Calculated properties

gamma-Si3N4; r²SCAN+rVV10; net magnetization 0.0 μB per atom
Al3Si2 (Pmma); r2SCAN meta-GGA; net magnetization 0.0 μB per atom
Sr2LaTi3O9 (P-3c1); r2SCAN meta-GGA; net magnetization 0.0 μB per atom
BiCuSn2Se4 (R3m); r2SCAN meta-GGA; net magnetization 0.0 μB per atom
LiBaAs (P4/nmm); rev-vdW-DF2; net magnetization 0.0 μB per atom
Co6Ni8CuGa (I4/mmm); r2SCAN meta-GGA; net magnetization 1.0 μB per atom
LiSrAl2 (Cmcm); r²SCAN+rVV10; net magnetization 0.0 μB per atom
BiP (C2/m); r2SCAN meta-GGA; net magnetization 0.0 μB per atom